## chalcopyrite lithium gallium selenide
vdW-DF-C09 results
remark: doubtful: it includes the strain energy of another functional's geometry
E_f: -0.92 eV per atom

## Rb2InBiBr6 (Fm-3m)
GGA-PBEsol results
E_f: -1.26 eV per atom

## SnMo2Se8 (P-3m1)
DFT-LDA results
remark: doubtful: it includes the strain energy of another functional's geometry
E_f: 0.08 eV per atom

## CaIn2CdCl6 (R3)
DFT-LDA results
E_f: -1.57 eV per atom

## Hf2RhAu3 (P4mm)
r2SCAN meta-GGA results
E_f: -0.74 eV per atom

## Y2NiPdSi (Imm2)
r2SCAN meta-GGA results
E_f: -0.80 eV per atom

## NbCo2Pt (Fm-3m)
DFT-LDA results
remark: doubtful
E_f: -0.21 eV per atom

## GeSi6C7 (Imm2)
GGA-PBEsol results
E_f: -0.18 eV per atom

## Rh7Ag (Fm-3m)
r²SCAN+D3(BJ)-ATM+SOC results
E_f: 0.15 eV per atom

## Zr3PtPdNiSi3 (P-62m)
GGA-PBEsol results
E_f: -0.88 eV per atom

## Nb2Mn3Al (Cmmm)
GGA-PBEsol results
E_f: -0.19 eV per atom

## Pt4Cu3AgSb8 (P-3m1)
GGA-PBEsol results
E_f: -0.25 eV per atom

## HfVSb (I4/mmm)
PET-MAD-S 1.6 (machine-learned potential) results
E_f: -0.38 eV per atom

## C50H56F4N4S2 (P-1)
HSE06+D3(BJ) results
remark: doubtful: it includes the strain energy of another functional's geometry
E_f: -0.12 eV per atom

## HgZn4Se2Te3 (R3m)
GGA-PBEsol results
E_f: -0.40 eV per atom

## V2Nb3MoC4 (P3m1)
GGA-PBEsol results
E_f: -0.25 eV per atom